{"compound": "gas-phase addition Mo((CH3)3CN)2(N(CH3)2)2 + H2 → MoH((CH3)3CNH)((CH3)3CN)(N(CH3)2)2", "method": "r2SCAN-D4//ωB97X-D3(BJ)", "remark": "not checked against measurements", "enthalpy barrier at 298 K with respect to the free reactants on the singlet potential energy surface [kJ/mol]": 146.8}
{"compound": "Os substituting for Mo in free-standing monolayer 2H-MoSe2", "method": "HSE", "remark": "a hybrid suits the metal reservoir poorly; a lower bound, as the guest's own compounds aren't counted; not checked against measurements", "E_form (neutral, Mo-rich, hcp Os reservoir) [eV]": 2.77, "E_form (neutral, Se-rich, hcp Os reservoir) [eV]": 0.46}
{"compound": "amorphous Si3N4 with 4.3×10¹⁴ cm⁻² NH2 and 4.3×10¹⁴ cm⁻² NH", "system": "tricarbonyl(trimethylenemethane)ruthenium adsorbed on a full inhibitor layer of acetic acid (bound by AcOH + NH2* → C2H3O2* + NH3; 4.3 per nm²), less one molecule per cell,, 1.16 nm² supercell", "method": "transition-state theory on r2SCAN+rVV10", "remark": "not checked against measurements; one patch of a glass that a learned potential made; the slab has a lower form; with estimated vibrations", "Arrhenius activation energy of molecular desorption at 250 °C [eV]": 0.58, "log10 of the pre-exponential factor for molecular desorption in s⁻¹ at 250 °C": 17.6, "base-10 logarithm of the rate constant for desorption of the intact molecule in s⁻¹ at 150 °C": 10.6, "base-10 logarithm of the rate constant for desorption of the intact molecule in s⁻¹ at 250 °C": 11.9, "base-10 logarithm of the rate constant for desorption of the intact molecule in s⁻¹ at 350 °C": 12.8}
{"compound": "gas-phase reaction GaHF2 → GaHF + F", "method": "a collision-limit estimate on CCSD(T)//PBE0-D3(BJ)", "remark": "not checked against measurements", "log10 of the upper limit to the high-pressure-limit rate constant (s⁻¹) at 200 °C": -41.9, "log10 of the upper limit to the high-pressure-limit rate constant (s⁻¹) at 300 °C": -31.6, "log10 of the upper limit to the high-pressure-limit rate constant (s⁻¹) at 400 °C": -24.3}
{"compound": "GaN", "system": "substitutional platinum on the gallium site (Pt_{Ga}), charge 0, spin 3/2, about C3v symmetry, nucleus: Ga with 4 N at 1.94 to 1.96 Å, 5.21 Å from the atom with the most spin", "method": "PBEsol on HSE06 geometries", "C_Q(⁶⁹Ga) [MHz]": 2.96, "spin density integrated over the atom's Voronoi cell [electrons]": 0.002}
{"compound": "α-cristobalite SiO2(101) with 4.9 Q3 silanols (single Si-OH) per nm²", "system": "reaction O-Sn(NMe2)3* + OH → O-Sn(NMe2)2(NMeCH2)* + H2O (hydrogen abstraction by a radical; following O-H* + Sn(NMe2)4 → O-Sn(NMe2)3* + HNMe2; the grafted Sn is bonded to one O of the surface), 1.63 nm² surface cell", "method": "ωB97M-V//r2SCAN+rVV10", "remark": "not checked against measurements; depends on whether the radical takes a hydrogen bond; the surface has already gained unpaired spins", "transition-state energy relative to the adsorbed state [eV]": 0.80, "energetic span of the reaction path, desorption included (largest rise from any state to a later one) [eV]": 0.80}
{"compound": "gaseous Nb(O)H2", "system": "name: dihydridooxoniobium", "method": "ωB97X-D3(BJ)", "ω_harm (mode 1 of 6, numbered by increasing wavenumber) [cm^-1]": 502, "ω_harm (mode 2 of 6, numbered by increasing wavenumber) [cm^-1]": 558, "ω_harm (mode 3 of 6, numbered by increasing wavenumber) [cm^-1]": 635, "ω_harm (mode 4 of 6, numbered by increasing wavenumber) [cm^-1]": 1081, "ω_harm (mode 5 of 6, numbered by increasing wavenumber) [cm^-1]": 1780, "ω_harm (mode 6 of 6, numbered by increasing wavenumber) [cm^-1]": 1812}
{"compound": "single Mo atom on free-standing graphene with a one-ring six-atom hole", "method": "HSE06+rVV10 on r2SCAN+rVV10 geometries", "remark": "the same calculation in r2SCAN+rVV10 missed its lab check", "depth of the deepest binding site below the free-atom energy (positive if bound) [eV]": 7.47, "energy of the most strongly bound site measured from the adatom state on the pristine sheet [eV]": -7.20}